Calculated properties

Task: estimate the PET-OMAD-S (machine-learned potential) result for the point defect H_i^× in PbSiGe2 [P1, No. 1] (32-atom supercell, referenced to the pure elements).
Answer: E_f 0.81 eV

Task: estimate the SevenNet-l3i5 (machine-learned potential) result for a neutral Zn vacancy in Cu2ZnSnS4 [I-42m] (32-atom cell, from the pure elements).
Answer: E_f 2.14 eV

Q: What does DFT-PBEsol give for the point defect V_Mo^× in MoN [P3m1, No. 156] (molybdenum-rich, 36 atoms/cell)?
A: The E_f is -0.59 eV.

Task: estimate the MACE-MPA-0+D3(BJ) (machine-learned potential) result for the point defect W_i^× in W2S3Se [P3m1, No. 156] (referenced to the elemental phases, 24 atoms per supercell, biaxial ε∥ = +1% in (0001)) (remark: doubtful: the cells may differ in a second way, such as a distortion that only some of them made, so their differences needn't come from the stated change).
Answer: E_f 2.86 eV

Q: What does DFT (LDA) give for the point defect Se_Pb^× in Sn3PbSe4 [Pm-3m, No. 221] (32-atom supercell, referenced to the pure elements) (remark: doubtful: it includes the strain energy of another functional's geometry)?
A: The E_f is 2.28 eV.

Q: What does DFT-PBEsol give for the point defect V_C^× in cubic TaC (carbon-rich, 32 atoms/cell)?
A: The E_f is 0.72 eV.

Q: What does DFT-PBEsol give for the point defect V_Ti^× in TiWSi4 [F222, No. 22] (36-atom supercell, referenced to the pure elements)?
A: The E_f is 3.13 eV.

Task: estimate the LAK result for the point defect Sr_Ta^× in double perovskite Sr2AlTaO6 [Fm-3m, No. 225] (40-atom supercell, referenced to the pure elements) (remark: doubtful: it includes the strain energy of another functional's geometry).
Answer: E_f 12.04 eV

Q: What does DFT-r2SCAN give for a neutral Ag vacancy in Li3Ag [Fm-3m] (32-atom cell, Li-rich)?
A: The E_f is 0.33 eV.

Q: What does SevenNet-l3i5 (machine-learned potential) give for a neutral Ir vacancy in RuIrO4 [Cmmm] (under -1.5% of biaxial strain in the (100) plane ({110} on the underlying tetragonal axes), 24-atom cell, from the pure elements)?
A: The E_f is 2.38 eV.

Q: What does DFT-PBEsol give for the point defect V_Si^× in SnSi2Ge3 [I-4m2, No. 119] (30-atom supercell, referenced to the pure elements)?
A: The E_f is 2.13 eV.

Task: estimate the DFT-PBEsol result for the point defect V_Ni^× in MnNiF4 [Cmmm, No. 65] (24-atom supercell, referenced to the pure elements).
Answer: E_f 0.14 eV

Q: What does MACE-MPA-0 (machine-learned potential) give for a neutral O vacancy (site 1 of 4) in Sn3GeO8 [Pmmm] (24-atom cell, from the pure elements)?
A: The E_f is 4.35 eV.

Q: What does PET-MAD-S 1.6 (machine-learned potential) give for the point defect V_Si^× (10-fold site) in HfTiSi4 [F222, No. 22] (36-atom supercell, referenced to the pure elements)?
A: The E_f is 1.90 eV.

Task: estimate the DFT-PBEsol result for the point defect V_C^× (site 2 of 3) in TiTaNbC3 [Imm2, No. 44] (30-atom supercell, referenced to the pure elements).
Answer: E_f 0.50 eV

Task: estimate the PBEsol+D3 result for a neutral B vacancy (site 3 of 5) in GaB5As6 [Cm] (36-atom cell, from the pure elements) (remark: doubtful: it includes the strain energy of another functional's geometry).
Answer: E_f 1.00 eV

Q: What does DFT (LDA) give for the point defect V_Mo^× in MoB4 [Immm, No. 71] (boron-rich, 25 atoms/cell) (remark: doubtful: it includes the strain energy of another functional's geometry)?
A: The E_f is 4.63 eV.

Task: estimate the r2SCAN+rVV10 result for the point defect V_Fe^× (next to 8 Fe and 4 Pt) in Fe6PtAu [P4/mmm, No. 123] (32-atom supercell, referenced to the pure elements) (remark: doubtful: it includes the strain energy of another functional's geometry).
Answer: E_f 1.28 eV

Q: What does r2SCAN+D4 give for the point defect Se_Te^× in Al2TeSe [R3m, No. 160] (52-atom supercell, referenced to the pure elements) (remark: doubtful: it includes the strain energy of another functional's geometry)?
A: The E_f is -0.95 eV.

Q: What does DFT-PBE give for a neutral S vacancy (next to 1 Mo and 2 W) in a sheet of MoWS4 (36-atom cell, from the pure elements) (remark: doubtful: it includes the strain energy of another functional's geometry)?
A: The E_f is 2.69 eV.

Q: What does DFT-PBEsol give for a neutral Zn vacancy (site 2 of 3) in CdZn3S4 [P3m1] (32-atom cell, from the pure elements)?
A: The E_f is 3.98 eV.

Task: estimate the DFT-r2SCAN result for the point defect V_O^× (site 2 of 6) in Pb3SnTi2O9 [P1, No. 1] (45-atom supercell, referenced to the pure elements).
Answer: E_f 3.60 eV

Q: What does SevenNet-l3i5 (machine-learned potential) give for a neutral Si vacancy (site 3 of 4) in Si4Ge3Sn [R3m] (32-atom cell, from the pure elements)?
A: The E_f is 0.69 eV.

Task: estimate the DFT (LDA) result for the point defect Te_Mo^× in 2H-MoTe2 (biaxially strained by -2% in the (0001) plane, supercell of 24 atoms, tellurium-rich).
Answer: E_f 2.79 eV

Task: estimate the PET-OMat-S (machine-learned potential) result for a neutral N vacancy (next to 4 Hf and 2 Ti) in HfTiN2 [P4/mmm] (32-atom cell, from the pure elements).
Answer: E_f 3.54 eV

Task: estimate the PET-MAD-S 1.6+D3(BJ) (machine-learned potential) result for a neutral Sn vacancy in ZrSnSe4 [P-3m1] (24-atom cell, from the pure elements).
Answer: E_f 3.30 eV

Task: estimate the MACE-MPA-0 (machine-learned potential) result for the point defect Cu_i^× in NaInO2 [R-3m, No. 166] (28-atom supercell, referenced to the pure elements).
Answer: E_f 3.25 eV

Q: What does DFT-r2SCAN give for the point defect V_S^× (4-fold site) in a sheet of NiGa2S4 (28-atom supercell, referenced to the pure elements) (remark: doubtful: it includes the strain energy of another functional's geometry)?
A: The E_f is 3.10 eV.

Q: What does MACE-MPA-0 (machine-learned potential) give for the point defect V_O^× (next to 2 Hf) in Hf3ZrO8 [I-42m, No. 121] (24-atom supercell, referenced to the pure elements)?
A: The E_f is 5.89 eV.

Q: What does PET-OMat-S (machine-learned potential) give for the point defect V_Au^× in maldonite (Au2Bi) (bismuth-rich, 24 atoms/cell)?
A: The E_f is 0.57 eV.

Task: estimate the DFT-PBEsol result for the point defect Nb_Zr^× (site 2 of 2) in Zr3NbC4 [R-3m, No. 166] (32-atom supercell, referenced to the pure elements).
Answer: E_f 0.44 eV

Task: estimate the rSCAN result for the point defect Si_Ge^× in Sn2GeSi5 [Amm2, No. 38] (32-atom supercell, referenced to the pure elements) (remark: doubtful: it includes the strain energy of another functional's geometry).
Answer: E_f 0.05 eV